H3O⁺-assisted Si–O bond cleavage by HF in the low-k organosilicate cluster model Si(CH3)2F-OSiH3 in aqueous solution, 3 further explicit waters, etchant at 1 mol/L, its parts already together, direct path with no adduct
functional: ωB97M-V/SMD//B3LYP-D4
remark: this method missed its lab check
electronic energy of the reactant complex relative to the separated reactants: -28.1 kJ/mol
electronic energy of the transition state relative to the separated reactants (Si-F forms, Si-O breaks and 3 H transfers): 21.5 kJ/mol
electronic energy of the product complex relative to the separated reactants: -43.1 kJ/mol

C in Fd-3m, no. 227, Cl_C center, charge -2, spin 1/2, about Cs symmetry, nucleus: C with 4 C at 1.53 to 1.59 Å, 4.56 Å from the atom with the most spin
functional: DFT-HSE06
principal ¹³C hyperfine value (smallest in size): 24.6 MHz
principal ¹³C hyperfine value (middle in size): 24.8 MHz
principal ¹³C hyperfine value (largest in size): 26.1 MHz
core-polarization part of the isotropic ¹³C hyperfine coupling: 0.44 MHz

perovskite SrTiO3 with 2 Sr replaced by La and 2 Ti by Sc in a supercell of 8 formula units, one quasi-random cell, stress-free, space group Cc
functional: r2SCAN+rVV10
remark: not checked against measurements
mean bond length of Sc: 2.059 Å
shortest bond of Sc: 2.008 Å
effective coordination number of Sc: 5.9
largest displacement of Sc from its ideal site: 0.07 Å
largest displacement of O from its ideal site: 0.40 Å

gaseous AlF(NH2), name: amidofluoroaluminium
functional: ωB97M-V without VV10//ωB97X-D3(BJ)
remark: not checked against measurements
mean static electronic polarizability: 6.50 Å³

monoclinic HfO2 in P21/c, Al on Hf's site, in its lowest form at each charge
functional: DD-r2SCAN
remark: not checked against measurements
lowest principal value of the elastic dipole (positive if it expands the crystal) (charge -1, Fermi level at the valence band top): -15.7 eV
middle principal value of the elastic dipole (positive if it expands the crystal) (charge -1, Fermi level at the valence band top): -4.4 eV
highest principal value of the elastic dipole (positive if it expands the crystal) (charge -1, Fermi level at the valence band top): -0.5 eV

HfZrO4 in Pc, Ga migration by the interstitial mechanism, an ordered alloy, path: the lowest for long-range travel along one line, charge +1
functional: DFT-r2SCAN
remark: a rival form or path lies close; not checked against measurements
migration volume (positive if pressure raises the barrier): 9.4 Å³
slope of the migration barrier with tensile biaxial strain in the (001) plane: -221 meV/%
slope of the migration barrier with tensile strain under uniaxial stress along [100]: -66 meV/%

Cu substituting for Sc at the Σ5 (210)[001] symmetric tilt grain boundary in L12 Al3Sc, one solute atom per 1.12 nm²
functional: DFT-PBEsol
remark: not checked against measurements; the solute relaxes over 1 Å off that site
segregation energy from a substitutional site in bulk Al3Sc (negative if bound) (most stable site): -1.12 eV

c-C(C)CCHCHCH/Ru(0001)
functional: optB88-vdW//rev-vdW-DF2
remark: the same calculation in rev-vdW-DF2 missed its lab check
formation energy (against CH4(g) and H2(g)): 6.24 eV

the gas-phase reaction TaI5 + NH3 → TaI4(NH2) + HI
functional: CCSD(T)//PBE0-D3(BJ)
remark: not checked against measurements
reaction enthalpy at 298 K: 16.3 kJ/mol

methylated a-SiO2 (SiOCH model) with 2.8 Si-CH3 and 1.4 OH per nm², tricarbonyl(trimethylenemethane)ruthenium adsorbed on a full inhibitor layer of pivalic acid (bound by tBuCOOH + OH* → C5H9O2* + H2O; 0.7 per nm²), 1.45 nm² cell, gas at 10 Pa
functional: transition-state theory on rev-vdW-DF2//r2SCAN+rVV10
remark: not checked against measurements; one patch of a glass that a learned potential made; the slab may have a lower form; with estimated vibrations
log10 of the equilibrium fractional coverage by the intact molecule, ignoring reactions (250 °C): -9.7

ZrO2:Gd,Ga (P21/c monoclinic), Gd on 6.25% and Ga on 6.25% of cation sites, compensating vacancies on 3.12% of O sites, stress-free, one quasi-random Zr28Gd2Ga2O62 cell
functional: DFT-r2SCAN
mean static permittivity (at fixed strain): 20.3
lowest principal static permittivity (at fixed strain): 17.4
middle principal static permittivity (at fixed strain): 21.0
highest principal static permittivity (at fixed strain): 22.4

clean (0001) surface of β-Si3N4, O atom (in C5H7O2; bonded to C, and to Si of the surface; accepting an H bond from N; one of 2 alike) of reacted acetylacetone (enol) (split into C5H7O2 (on N and Si) and H (on N)), coverage 0.67 per nm²
functional: r2SCAN ΔSCF on r2SCAN+rVV10 geometries
remark: its lab check passed, but had no case like this; the surface is metastable, as it has a lower form; other products may be lower
core-level O 1s binding energy (from the vacuum level of the adsorbate-free surface, calibrated to one measured line): 537.18 eV

amorphous In-Ga-Zn oxide (In:Ga:Zn = 1:1:2), In atom (bonded to 6 O at 2.06 to 2.29 Å), defect-free, quenched sample 4
functional: r2SCAN with semicore states
remark: such values missed their lab check, which had only other elements; a learned potential made the glass
quadrupole coupling C_Q of ¹¹⁵In: 167 MHz

a single N adatom on Cu(100)
functional: RPBE
remark: the same calculation in r2SCAN+rVV10 missed its lab check on barriers
hopping diffusion barrier in the easiest direction: 1.439 eV

polar Pca2₁ phase of Hf0.5Zr0.5O2 with 12.5 cat.% Sc and 12.5 cat.% Nb, stress-free, one quasi-random Hf12Zr12Sc4Nb4O64 cell, uniform polarization reversal with oxygen crossing the cation planes, through Pbcm
functional: HSE06 on r2SCAN+rVV10 geometries
remark: not checked against measurements
switching barrier: 160.5 meV per formula unit

Ca surface vacancy on C15 Al2Ca(100) (Ca-terminated), ideal cut, lowest-energy termination
functional: DFT-r2SCAN
remark: this method missed its lab check on pure metals' adatoms; this ideal face wouldn't be stable in equilibrium
migration barrier (along the slower of two perpendicular surface axes): 1.55 eV
migration barrier (along the faster of two perpendicular surface axes): 1.49 eV

germanium (100) surface, 2×1 dimer reconstruction, with one hydrogen atom on each dimer atom, reaction Ge-H* + SiH3Me → Ge-SiH2Me* + H2 (SiH3Me = methylsilane), 1.28 nm² cell, gas at 10 Pa
functional: transition-state theory on rev-vdW-DF2//r2SCAN+rVV10
remark: this method missed its lab check on sticking probabilities; other bonds change too
Arrhenius activation energy of the reaction from the adsorbed state (250 °C): 1.45 eV
log10 of the rate constant of the reaction from the adsorbed state in s⁻¹ (250 °C): -2.3
log10 of the reverse rate constant in s⁻¹ (250 °C): -6.3
log10 of the reaction probability per collision (250 °C): -16.0

O vacancy with one H inside, in amorphous InZnO (cation ratio In:Zn = 5:1), mean over sites
functional: DD-PBE0
remark: a learned potential made the glass; not checked against measurements; leaves out sites that trap nothing, so probably too deep for the whole film; some of its traps are shallow in r2SCAN, and may ionise in a larger cell
transition level below conduction band (+1/-1): -0.84 eV
transition level below conduction band (+1/-1, after any downhill hop at each charge): -1.04 eV

bilayer 3R-MoS2 with stacking sequence AbA-BcB from bottom to top, under a vertical pressure of 4 GPa, sites lettered from the bottom, anions in capitals
functional: optB86b-vdW
remark: not checked against measurements
electrostatic potential step (vacuum above minus below): -109.6 mV
interlayer shear mode of rigid layers: 34.3 cm-1
interlayer breathing mode of rigid layers: 58.1 cm-1
splitting of the top two valence bands at K: 123 meV
mean electrostatic potential at the upper layer's atoms minus the lower's: -105.9 mV

CH3C(a) → CH2C(a) + H(a) on Ti5Si3(0001)-Si/Ti
functional: r2SCAN+rVV10//rev-vdW-DF2
remark: the same calculation in rev-vdW-DF2 missed its lab check; run without spin, with rev-vdW-DF2's change with spin added; the program warned about an electronic state; the barrier may be too low, as DFT didn't follow the whole path
activation barrier from the adsorbed reactant: 0.87 eV

the gas-phase dissociative electron attachment e⁻ + IrHF → IrH⁻ + F
functional: ωB97M-V//ωB97X-D3(BJ)
remark: not checked against measurements; unsure, as CCSD(T) disagrees; a ground state's spin is unsure
thermochemical threshold energy at 0 K: 2.86 eV

Si, B_Si–In_Si complex, net spin 0 μB at charge 0 and 1 μB at charge -1
functional: DFT-HSE06
remark: the spin is unsure; such values missed their lab check
relaxation energy (charge 0, from the geometry of charge -1): 0.11 eV
Huang Rhys factor (charge 0, from the geometry of charge -1): 7.3
effective phonon energy (charge 0, along the 0/-1 configuration coordinate): 15 meV
relaxation energy (charge -1, from the geometry of charge 0): 0.17 eV
Huang Rhys factor (charge -1, from the geometry of charge 0): 8.1
effective phonon energy (charge -1, along the 0/-1 configuration coordinate): 21 meV

Al3Ti in I4/mmm, no. 139, O atoms dispersed at random in the lattice interstices, D022 structure, 12.0 per 100 lattice sites
functional: DFT-PBEsol
shortest distance from O to the nearest O: 2.37 Å
shortest distance from O to the nearest Ti: 2.00 Å
shortest distance from O to the nearest Al: 1.77 Å
shortest distance from Ti to the nearest Ti: 3.32 Å
shortest distance from Ti to the nearest Al: 2.56 Å
shortest distance from Al to the nearest Al: 2.58 Å

dissociation step *CHCHCHC → *CHCHC + *CH on the (111) facet of Ir
functional: RPBE//rev-vdW-DF2
activation barrier from the adsorbed reactant: 0.93 eV